Relaxed structures from a DFT study of these cases:
- an O vacancy with added F near the interface of monoclinic HfO2(001) on amorphous SiO2
- an O vacancy near the interface of monoclinic HfO2(001) on amorphous SiO2

They can include metastable forms and reference structures, such as a clean host or a free molecule. Learned potentials proposed many of the starting structures, and made any amorphous part.

A periodic cell (FHf50O177Si39, charge +1), relaxed in HSE06:
267
Lattice="11.4649 0 0 0.1224 11.5557 0 0 0 26.6217" pbc="T T T"
O 10.49 1.837 0.108
O 0.529 4.084 0.052
O 2.881 8.652 0.087
O 7.948 8.845 0.11
O 3.447 11.33 0.094
O 1.19 6.742 0.22
O 6.153 4.158 0.312
O 2.783 2.303 0.52
O 9.639 5.298 0.531
O 0.591 9.31 0.509
O 7.452 0.271 0.624
O 5.472 7.035 0.735
Hf 5.687 11.41 0.664
Hf 3.564 6.795 0.922
Hf 10.003 9.019 0.965
Hf 0.782 2.237 1.215
Hf 7.757 4.497 1.243
Hf 9.125 0.788 1.402
Hf 4.716 3.204 1.38
Hf 2.399 10.105 1.544
Hf 0.134 5.588 1.577
Hf 6.828 8.004 1.67
O 1.188 0.318 1.783
O 8.301 2.689 1.825
O 3.621 4.927 1.768
O 5.868 9.746 1.903
O 10.632 7.356 2.009
O 5.466 1.47 2.373
O 10.125 10.697 2.407
O 0.911 3.78 2.542
O 7.747 6.175 2.468
O 3.281 8.364 2.567
O 10.818 1.751 2.739
O 8.619 8.672 2.728
O 6.305 4.037 2.827
O 1.66 6.274 2.842
O 3.853 10.971 2.776
O 3.535 2.868 3.221
O 10.327 5.115 3.231
O 8.129 0.548 3.291
O 1.247 9.744 3.276
O 5.874 7.579 3.476
Hf 0.207 0.003 3.649
Hf 7.149 2.301 3.663
Hf 2.621 4.633 3.694
Hf 9.506 6.966 3.696
Hf 4.83 9.354 3.733
Hf 3.948 1.068 4.009
Hf 1.771 7.939 4.127
Hf 8.66 10.296 4.099
Hf 10.869 3.354 4.15
Hf 6.314 5.701 4.165
O 1.932 0.802 4.408
O 8.861 3.026 4.506
O 4.33 5.39 4.5
O 6.647 10.004 4.502
O 11.229 7.569 4.569
O 5.866 1.294 5.039
O 1.31 3.644 5.103
O 8.226 5.906 5.124
O 10.529 10.549 5.052
O 3.65 8.261 5.164
O 11.157 1.46 5.341
O 4.36 10.743 5.335
O 6.605 3.766 5.381
O 2.076 6.085 5.427
O 8.947 8.359 5.383
O 3.607 2.059 5.895
O 1.371 8.977 5.927
O 8.266 11.278 5.946
O 10.503 4.372 5.962
O 5.978 6.64 6.045
Hf 6.248 11.104 6.224
Hf 1.598 1.744 6.283
Hf 8.492 4.014 6.335
Hf 10.86 8.62 6.341
Hf 3.936 6.373 6.377
Hf 9.911 0.407 6.717
Hf 5.306 2.794 6.731
Hf 3.111 9.66 6.744
Hf 0.775 5.067 6.79
Hf 7.777 7.239 6.772
O 2.166 11.454 7.05
O 8.968 2.215 7.132
F 6.778 9.117 7.062
O 4.384 4.563 7.165
O 11.312 6.859 7.241
O 10.886 10.268 7.65
O 6.203 1.089 7.655
O 1.657 3.361 7.712
O 8.593 5.63 7.757
O 4.037 7.971 7.769
O 0.111 1.284 7.944
O 4.896 10.482 7.9
O 7.031 3.631 7.997
O 2.455 5.93 8.048
O 9.335 8.184 8.026
O 8.836 0.078 8.524
O 4.272 2.439 8.542
O 2.034 9.302 8.514
O 11.166 4.711 8.624
O 6.686 7.05 8.651
Hf 7.917 1.87 8.91
Hf 1.094 11.114 8.879
Hf 3.317 4.218 8.989
Hf 5.621 8.768 9.019
Hf 10.24 6.509 9.081
Hf 4.704 0.601 9.282
Hf 0.162 2.893 9.378
Hf 9.382 9.823 9.364
Hf 7.091 5.205 9.452
Hf 2.478 7.552 9.473
O 2.72 0.244 9.663
O 7.369 9.555 9.671
O 9.64 2.439 9.864
O 5.094 4.892 9.874
O 0.531 7.099 9.933
O 6.585 0.837 10.247
O 11.264 10.135 10.201
O 2.022 3.181 10.309
O 8.961 5.374 10.387
O 4.434 7.735 10.401
O 0.473 0.988 10.541
O 7.337 3.287 10.532
O 5.119 10.219 10.524
O 2.84 5.603 10.652
O 9.698 7.915 10.723
O 4.322 1.616 11.057
O 2.116 8.821 11.125
O 8.968 10.931 11.132
O 11.251 3.863 11.253
Hf 2.322 1.208 11.528
O 6.713 6.104 11.512
Hf 9.217 3.617 11.593
Hf 7.056 10.461 11.593
Hf 4.709 5.893 11.663
Hf 0.114 8.24 11.731
Hf 6.129 2.193 11.8
Hf 10.757 11.527 11.832
Hf 3.85 9.465 11.936
Hf 1.548 4.585 12.05
O 7.491 8.741 12.323
O 3.026 11.142 12.349
Hf 8.406 7.025 12.395
O 5.006 3.851 12.499
O 1.461 6.854 12.586
O 11.002 9.828 12.707
O 9.632 1.647 12.785
O 2.543 2.881 12.847
O 7.21 0.665 12.868
O 7.613 3.062 13.04
O 4.006 7.677 12.998
O 0.693 0.641 13.14
O 9.335 4.945 13.081
O 5.463 10.506 13.087
O 10.479 7.059 13.173
O 3.277 5.369 13.292
O 4.782 1.593 13.591
Si 8.249 1.697 13.647
Si 3.993 3.096 13.557
Si 2.713 6.866 13.606
O 0.452 4.761 13.654
Si 10.571 5.571 13.945
Si 5.039 0.049 14.243
O 1.603 9.815 14.261
O 8.07 6.946 14.36
Si 0.832 11.279 14.465
O 3.889 3.493 15.069
O 2.304 7.406 15.072
O 3.929 11.042 15.074
O 10.792 11.02 15.053
O 8.203 1.675 15.266
O 6.144 0.257 15.382
O 10.391 5.37 15.538
Si 1.613 8.8 15.542
O 8.969 9.112 15.55
O 1.525 0.409 15.703
Si 8.231 7.669 15.778
O 11.533 8.649 15.957
Si 10.354 9.777 16.012
Si 6.895 1.39 16.24
Si 2.905 11.129 16.305
O 6.008 2.745 16.431
O 6.773 7.862 16.418
Si 4.612 3.583 16.5
O 2.454 9.604 16.679
O 4.772 5.162 16.768
O 9.039 6.893 16.976
Si 10.256 5.841 17.079
O 3.546 2.973 17.533
O 10.233 10.329 17.504
O 3.417 0.332 17.562
O 0.163 6.548 17.557
O 7.206 0.779 17.698
O 4.58 7.71 17.655
Si 6.088 8.319 17.79
Si 4.206 6.151 17.927
O 6.324 9.904 17.876
O 2.629 5.996 18.124
O 10.015 4.68 18.224
Si 3.083 1.694 18.384
O 1.509 1.709 18.7
Si 7.036 11.085 18.72
Si 1.206 6.364 18.771
Si 10.068 10.591 19.075
O 4.988 5.659 19.25
O 6.662 7.693 19.183
O 10.747 0.378 19.446
O 8.473 10.697 19.374
O 1.326 7.716 19.624
O 3.979 1.722 19.706
Si 10.716 4.378 19.689
O 0.658 5.179 19.719
Si 0.392 1.469 19.853
O 10.752 9.388 19.919
O 5.955 11.388 19.875
O 11.026 2.834 19.994
Si 6.15 6.432 20.051
O 7.387 5.452 20.326
Si 0.729 8.916 20.494
O 1.823 10.12 20.459
Si 4.824 0.78 20.696
O 9.8 4.861 20.934
O 1.191 0.997 21.203
O 5.837 1.708 21.529
O 5.468 6.824 21.478
Si 8.333 5.008 21.555
Si 2.201 11.233 21.587
O 3.806 11.538 21.563
O 5.234 4.194 21.989
O 0.546 8.477 22.048
O 7.756 3.589 22.149
Si 6.255 2.998 22.374
Si 5.038 5.7 22.557
O 8.298 6.181 22.698
O 1.714 10.604 23.024
O 3.543 5.816 23.096
Si 0.748 9.328 23.404
O 6.064 2.482 23.909
O 5.995 5.843 23.854
Si 7.393 6.601 23.988
O 10.781 9.804 23.964
O 10.137 0.695 24.335
O 7.126 8.165 24.257
O 11.231 2.983 24.418
O 1.708 4.672 24.362
Si 3.218 5.169 24.548
O 8.283 10.413 24.5
O 3.531 1.433 24.59
O 1.336 8.401 24.593
O 10.71 5.498 24.763
Si 9.811 10.762 24.8
Si 4.809 2.433 24.897
O 4.136 3.888 24.945
Si 0.331 4.355 25.061
Si 11.091 1.613 25.208
O 8.142 6.025 25.313
Si 7.281 9.41 25.29
O 1.128 1.091 25.692
O 3.447 6.218 25.698
O 5.951 10.191 25.723
Si 9.682 6.207 25.776
Si 2.767 1.103 25.981
O 10.146 7.71 26.02
Si 1.384 8.217 26.187
O 5.206 1.829 26.373
O 9.97 10.766 26.424

A periodic cell (FHf50O177Si39, net moment 1 μB), relaxed in HSE06:
267
Lattice="11.4649 0 0 0.1224 11.5557 0 0 0 26.6217" pbc="T T T"
O 10.483 1.838 0.118
O 0.52 4.088 0.056
O 2.865 8.656 0.083
O 7.936 8.846 0.097
O 3.44 11.335 0.094
O 1.173 6.744 0.215
O 6.158 4.163 0.308
O 2.769 2.309 0.517
O 9.625 5.303 0.521
O 0.577 9.316 0.511
O 7.445 0.271 0.63
O 5.447 7.048 0.71
Hf 5.678 11.417 0.682
Hf 3.544 6.796 0.932
Hf 9.988 9.021 0.973
Hf 0.772 2.241 1.231
Hf 7.753 4.493 1.255
Hf 9.114 0.79 1.423
Hf 4.72 3.209 1.393
Hf 2.388 10.107 1.549
Hf 0.119 5.592 1.587
Hf 6.809 7.998 1.659
O 1.181 0.323 1.785
O 8.298 2.686 1.835
O 3.615 4.923 1.757
O 5.858 9.748 1.895
O 10.621 7.362 2.006
O 5.454 1.46 2.37
O 10.118 10.691 2.406
O 0.897 3.783 2.547
O 7.728 6.18 2.455
O 3.266 8.365 2.557
O 10.808 1.751 2.749
O 8.6 8.674 2.715
O 6.293 4.027 2.82
O 1.658 6.275 2.829
O 3.845 10.968 2.775
O 3.526 2.864 3.218
O 10.314 5.117 3.224
O 8.127 0.545 3.306
O 1.236 9.746 3.272
O 5.843 7.576 3.443
Hf 0.197 0.006 3.659
Hf 7.151 2.307 3.689
Hf 2.602 4.628 3.698
Hf 9.488 6.977 3.709
Hf 4.82 9.35 3.733
Hf 3.945 1.066 4.014
Hf 1.754 7.939 4.131
Hf 8.651 10.279 4.113
Hf 10.841 3.365 4.176
Hf 6.295 5.706 4.168
O 1.928 0.796 4.408
O 8.845 3.036 4.519
O 4.31 5.382 4.479
O 6.636 10 4.495
O 11.225 7.556 4.573
O 5.864 1.282 5.042
O 1.305 3.638 5.104
O 8.233 5.89 5.085
O 10.521 10.556 5.051
O 3.626 8.267 5.15
O 11.153 1.464 5.343
O 4.354 10.738 5.336
O 6.569 3.766 5.364
O 2.065 6.083 5.417
O 8.946 8.346 5.37
O 3.603 2.055 5.891
O 1.356 8.985 5.924
O 10.502 4.395 5.97
O 5.922 6.682 5.983
O 8.259 11.259 5.958
Hf 6.243 11.082 6.234
Hf 1.596 1.75 6.284
Hf 10.835 8.616 6.346
Hf 8.445 4.09 6.36
Hf 3.937 6.372 6.362
Hf 9.896 0.427 6.719
Hf 5.31 2.788 6.731
Hf 3.099 9.655 6.739
Hf 0.771 5.074 6.798
Hf 7.76 7.139 6.812
O 8.95 2.224 7.131
F 6.74 9.085 7.053
O 2.167 11.457 7.051
O 4.381 4.558 7.156
O 11.335 6.873 7.254
O 10.888 10.28 7.647
O 6.199 1.072 7.656
O 1.668 3.356 7.71
O 4.036 7.973 7.763
O 0.112 1.291 7.946
O 8.757 5.601 7.869
O 4.887 10.481 7.902
O 7.002 3.598 8.01
O 2.466 5.933 8.049
O 9.355 8.194 8.026
O 8.844 0.082 8.529
O 4.268 2.432 8.541
O 2.031 9.302 8.512
O 11.231 4.73 8.662
O 6.694 7.039 8.662
Hf 7.934 1.879 8.904
Hf 1.096 11.116 8.872
Hf 3.325 4.218 8.979
Hf 5.63 8.764 9.003
Hf 10.248 6.522 9.091
Hf 4.715 0.597 9.276
Hf 9.394 9.821 9.35
Hf 0.175 2.899 9.378
Hf 7.112 5.189 9.428
Hf 2.487 7.551 9.465
O 2.728 0.234 9.667
O 7.379 9.553 9.662
O 9.656 2.447 9.875
O 5.106 4.887 9.867
O 0.559 7.107 9.955
O 6.593 0.834 10.247
O 11.272 10.133 10.201
O 2.035 3.176 10.312
O 4.441 7.731 10.396
O 0.484 0.985 10.54
O 7.354 3.288 10.536
O 8.965 5.4 10.459
O 5.133 10.214 10.519
O 2.848 5.598 10.649
O 9.711 7.927 10.732
O 4.333 1.614 11.058
O 2.129 8.836 11.125
O 8.977 10.931 11.131
O 11.267 3.858 11.272
Hf 2.335 1.203 11.521
O 6.713 6.111 11.522
Hf 9.231 3.628 11.599
Hf 4.724 5.893 11.646
Hf 7.071 10.451 11.583
Hf 0.133 8.247 11.727
Hf 6.144 2.189 11.79
Hf 10.763 11.528 11.823
Hf 3.861 9.466 11.928
Hf 1.564 4.585 12.042
O 7.514 8.732 12.314
Hf 8.425 7.009 12.364
O 3.05 11.148 12.364
O 5.019 3.844 12.497
O 1.478 6.865 12.588
O 11.021 9.838 12.713
O 9.644 1.634 12.798
O 2.553 2.877 12.846
O 7.216 0.659 12.871
O 7.621 3.057 13.043
O 4.02 7.69 13.004
O 0.703 0.641 13.137
O 9.358 4.92 13.118
O 5.481 10.494 13.088
O 10.496 7.05 13.166
O 3.297 5.374 13.289
Si 4.006 3.088 13.547
O 4.792 1.585 13.594
Si 8.257 1.691 13.645
Si 2.732 6.869 13.602
O 0.487 4.769 13.665
Si 10.6 5.57 13.947
Si 5.049 0.041 14.234
O 8.084 6.939 14.348
O 1.615 9.808 14.262
Si 0.839 11.271 14.453
O 3.895 3.484 15.062
O 2.32 7.4 15.076
O 3.944 11.028 15.076
O 10.804 11.015 15.06
O 8.206 1.671 15.268
O 6.146 0.25 15.386
O 10.431 5.382 15.548
Si 1.624 8.792 15.538
O 8.977 9.107 15.555
O 1.534 0.403 15.694
Si 8.236 7.661 15.761
O 11.543 8.64 15.955
Si 10.365 9.769 16.009
Si 6.898 1.385 16.235
Si 2.912 11.121 16.295
O 6.01 2.74 16.438
O 6.778 7.86 16.408
Si 4.612 3.577 16.491
O 2.457 9.599 16.68
O 4.767 5.157 16.762
O 9.032 6.885 16.972
Si 10.262 5.848 17.081
O 3.546 2.97 17.528
O 10.244 10.321 17.504
O 3.417 0.327 17.558
O 0.153 6.571 17.587
O 4.583 7.704 17.648
O 7.209 0.775 17.697
Si 6.093 8.311 17.78
Si 4.202 6.147 17.919
O 6.327 9.896 17.88
O 2.624 5.998 18.124
O 10.023 4.681 18.223
Si 3.084 1.688 18.375
O 1.51 1.708 18.697
Si 7.04 11.081 18.717
Si 1.208 6.369 18.783
Si 10.074 10.587 19.071
O 4.982 5.651 19.242
O 6.662 7.681 19.176
O 10.75 0.377 19.447
O 8.478 10.693 19.371
O 1.343 7.715 19.643
O 3.98 1.717 19.698
Si 10.717 4.38 19.69
O 0.659 5.181 19.73
Si 0.394 1.469 19.851
O 10.76 9.386 19.917
O 5.961 11.386 19.875
O 11.029 2.834 19.992
Si 6.142 6.423 20.045
O 7.379 5.442 20.318
Si 0.736 8.92 20.501
O 1.828 10.125 20.461
Si 4.828 0.781 20.692
O 9.793 4.858 20.932
O 1.195 1.001 21.201
O 5.84 1.716 21.519
O 5.456 6.82 21.467
Si 8.325 5.012 21.553
Si 2.205 11.238 21.59
O 3.81 11.542 21.562
O 5.225 4.197 21.987
O 0.546 8.486 22.053
O 7.748 3.596 22.156
Si 6.247 3.003 22.379
Si 5.028 5.703 22.557
O 8.287 6.199 22.679
O 1.716 10.61 23.024
O 3.534 5.822 23.094
Si 0.742 9.338 23.41
O 5.993 5.852 23.844
O 6.051 2.478 23.907
Si 7.388 6.619 23.978
O 10.773 9.823 23.951
O 7.109 8.181 24.242
O 10.123 0.705 24.34
O 11.219 2.986 24.427
O 1.699 4.666 24.357
O 8.275 10.419 24.491
O 3.52 1.441 24.594
Si 3.206 5.174 24.55
O 1.323 8.409 24.596
O 10.708 5.503 24.76
Si 9.8 10.77 24.804
Si 4.798 2.438 24.904
O 4.136 3.897 24.931
Si 0.324 4.358 25.068
Si 11.081 1.616 25.22
O 8.143 6.041 25.291
Si 7.268 9.422 25.288
O 1.118 1.084 25.683
O 3.426 6.224 25.696
O 5.942 10.208 25.718
Si 9.678 6.216 25.773
Si 2.754 1.106 25.986
O 10.14 7.72 26.012
Si 1.368 8.221 26.193
O 5.2 1.84 26.375
O 9.961 10.765 26.421

A periodic cell (FHf50O177Si39, charge -1), relaxed in HSE06:
267
Lattice="11.4649 0 0 0.1224 11.5557 0 0 0 26.6217" pbc="T T T"
O 10.481 1.827 0.12
O 0.511 4.081 0.058
O 2.857 8.648 0.08
O 7.929 8.839 0.092
O 3.438 11.328 0.09
O 1.159 6.735 0.211
O 6.161 4.158 0.3
O 2.758 2.303 0.509
O 9.617 5.298 0.519
O 0.569 9.309 0.51
O 7.44 0.262 0.627
O 5.436 7.048 0.686
Hf 5.671 11.412 0.698
Hf 3.539 6.791 0.942
Hf 9.979 9.013 0.981
Hf 0.765 2.234 1.241
Hf 7.749 4.483 1.263
Hf 9.106 0.781 1.434
Hf 4.724 3.206 1.399
Hf 0.111 5.586 1.599
Hf 2.382 10.098 1.552
Hf 6.799 7.981 1.657
O 1.179 0.318 1.782
O 8.297 2.676 1.834
O 3.616 4.915 1.75
O 5.855 9.737 1.888
O 10.614 7.356 2.009
O 5.446 1.444 2.36
O 10.113 10.678 2.401
O 0.889 3.775 2.549
O 7.718 6.17 2.454
O 3.258 8.356 2.549
O 10.802 1.739 2.75
O 8.588 8.662 2.705
O 6.286 4.012 2.811
O 1.659 6.265 2.821
O 3.846 10.955 2.768
O 3.522 2.853 3.212
O 10.305 5.109 3.221
O 8.123 0.533 3.306
O 1.228 9.737 3.266
O 5.817 7.556 3.415
Hf 0.192 0 3.664
Hf 7.15 2.3 3.701
Hf 2.594 4.617 3.705
Hf 9.476 6.972 3.725
Hf 4.816 9.335 3.734
Hf 3.941 1.053 4.015
Hf 1.743 7.93 4.137
Hf 8.648 10.259 4.12
Hf 10.825 3.362 4.194
Hf 6.288 5.695 4.184
O 1.926 0.78 4.404
O 8.834 3.032 4.522
O 4.302 5.366 4.473
O 6.632 9.977 4.487
O 11.225 7.53 4.577
O 5.861 1.264 5.034
O 10.52 10.552 5.045
O 1.307 3.625 5.101
O 8.222 5.875 5.081
O 3.612 8.262 5.142
O 11.155 1.456 5.34
O 6.541 3.753 5.34
O 4.352 10.725 5.332
O 2.063 6.075 5.411
O 8.952 8.338 5.354
O 3.598 2.039 5.882
O 5.89 6.737 5.942
O 1.348 8.983 5.916
O 8.256 11.251 5.949
O 10.507 4.392 5.97
Hf 6.24 11.056 6.238
Hf 1.594 1.744 6.286
Hf 8.415 4.112 6.386
Hf 3.937 6.365 6.359
Hf 10.823 8.602 6.352
Hf 9.894 0.42 6.718
Hf 5.313 2.765 6.722
Hf 3.093 9.644 6.74
Hf 0.766 5.073 6.805
Hf 7.725 7.074 6.862
O 8.975 2.213 7.136
O 4.393 4.549 7.146
F 6.743 9.094 7.067
O 2.171 11.45 7.051
O 11.364 6.881 7.264
O 6.185 1.033 7.647
O 10.898 10.273 7.642
O 1.679 3.346 7.704
O 4.038 7.966 7.762
O 0.119 1.285 7.946
O 8.893 5.578 7.865
O 4.87 10.471 7.903
O 6.993 3.48 7.975
O 2.479 5.929 8.044
O 9.362 8.192 8.028
O 8.842 0.055 8.515
O 4.271 2.426 8.536
O 2.03 9.294 8.509
O 11.281 4.738 8.68
O 6.72 7.083 8.69
Hf 7.961 1.858 8.906
Hf 1.098 11.109 8.871
Hf 3.339 4.222 8.976
Hf 5.631 8.77 9.008
Hf 10.252 6.526 9.103
Hf 7.117 5.154 9.244
Hf 4.72 0.591 9.268
Hf 0.189 2.901 9.377
Hf 9.397 9.809 9.354
Hf 2.489 7.543 9.468
O 2.733 0.226 9.671
O 7.384 9.555 9.687
O 5.125 4.909 9.849
O 9.678 2.432 9.893
O 0.569 7.117 9.972
O 6.593 0.825 10.239
O 11.273 10.135 10.202
O 2.045 3.174 10.311
O 8.934 5.406 10.431
O 4.439 7.739 10.399
O 0.497 0.987 10.541
O 7.355 3.281 10.496
O 5.137 10.222 10.522
O 2.846 5.598 10.634
O 9.716 7.935 10.752
O 4.34 1.62 11.052
O 2.131 8.856 11.123
O 8.983 10.96 11.121
O 11.271 3.885 11.264
Hf 2.347 1.208 11.515
Hf 9.217 3.681 11.556
Hf 4.758 5.903 11.637
Hf 7.081 10.473 11.585
O 6.694 6.191 11.661
Hf 0.136 8.264 11.732
Hf 6.157 2.21 11.759
Hf 10.764 11.553 11.817
Hf 3.859 9.476 11.924
Hf 1.57 4.598 12.027
Hf 8.418 7.042 12.385
O 7.576 8.796 12.373
O 3.059 11.162 12.381
O 5.024 3.847 12.483
O 1.49 6.877 12.577
O 11.031 9.867 12.717
O 9.657 1.634 12.813
O 2.556 2.888 12.841
O 7.214 0.687 12.864
O 7.635 3.083 13.013
O 4.019 7.721 13.018
O 0.709 0.653 13.142
O 9.376 4.945 13.104
O 5.487 10.505 13.088
O 10.518 7.077 13.195
O 3.312 5.388 13.28
Si 4.011 3.098 13.531
O 4.791 1.596 13.595
Si 8.262 1.718 13.627
Si 2.74 6.877 13.593
O 0.505 4.787 13.667
Si 10.614 5.585 13.941
Si 5.048 0.054 14.223
O 1.615 9.805 14.262
O 8.107 6.946 14.381
Si 0.835 11.268 14.442
O 3.902 3.502 15.049
O 2.315 7.393 15.075
O 3.952 11.039 15.079
O 10.805 11.017 15.067
O 8.196 1.706 15.255
O 6.147 0.259 15.38
O 10.432 5.376 15.547
Si 1.627 8.788 15.534
O 8.976 9.119 15.61
O 1.529 0.394 15.693
Si 8.249 7.663 15.789
O 11.549 8.645 15.97
Si 10.376 9.778 16.024
Si 6.897 1.398 16.221
Si 2.91 11.118 16.288
O 6.001 2.745 16.447
O 6.789 7.848 16.438
Si 4.604 3.58 16.482
O 2.468 9.592 16.675
O 4.762 5.157 16.771
O 9.046 6.882 16.998
Si 10.271 5.84 17.077
O 3.529 2.967 17.511
O 10.28 10.345 17.519
O 3.405 0.321 17.562
O 0.165 6.559 17.582
O 7.217 0.782 17.683
O 4.582 7.708 17.658
Si 6.09 8.317 17.793
Si 4.205 6.149 17.925
O 6.323 9.904 17.877
O 2.629 5.997 18.144
O 10.035 4.675 18.228
Si 3.075 1.688 18.366
O 1.503 1.71 18.703
Si 7.042 11.092 18.703
Si 1.209 6.374 18.787
Si 10.077 10.601 19.081
O 4.987 5.657 19.248
O 6.649 7.704 19.2
O 8.477 10.699 19.362
O 10.74 0.392 19.478
O 1.338 7.73 19.634
O 3.975 1.726 19.689
Si 10.719 4.388 19.7
O 0.656 5.198 19.747
Si 0.397 1.477 19.865
O 10.754 9.398 19.933
O 5.964 11.403 19.863
O 11.04 2.847 20.014
Si 6.137 6.436 20.057
O 7.376 5.455 20.323
Si 0.734 8.928 20.503
O 1.826 10.135 20.459
Si 4.827 0.792 20.681
O 9.786 4.865 20.935
O 1.204 1.009 21.211
O 5.838 1.728 21.508
O 5.445 6.825 21.478
Si 8.319 5.021 21.558
Si 2.21 11.241 21.593
O 3.815 11.546 21.553
O 5.217 4.202 21.986
O 0.556 8.485 22.052
O 7.74 3.604 22.157
Si 6.239 3.009 22.38
Si 5.017 5.705 22.566
O 8.279 6.208 22.681
O 1.724 10.606 23.023
O 3.523 5.823 23.099
Si 0.743 9.338 23.413
O 5.99 5.848 23.846
O 6.041 2.474 23.902
O 10.772 9.827 23.937
Si 7.38 6.624 23.984
O 7.093 8.184 24.24
O 10.113 0.701 24.341
O 11.213 2.977 24.43
O 1.688 4.658 24.354
O 8.272 10.409 24.484
O 3.514 1.436 24.593
Si 3.192 5.17 24.555
O 1.316 8.406 24.596
O 10.698 5.493 24.757
Si 9.795 10.763 24.804
Si 4.79 2.434 24.906
O 4.129 3.894 24.916
Si 0.315 4.35 25.074
Si 11.077 1.605 25.225
O 8.14 6.043 25.288
Si 7.26 9.424 25.292
O 1.114 1.063 25.668
O 3.41 6.218 25.699
O 5.936 10.214 25.713
Si 9.675 6.213 25.775
Si 2.746 1.098 25.986
O 10.136 7.717 26.006
Si 1.358 8.213 26.197
O 5.195 1.84 26.373
O 9.959 10.753 26.416
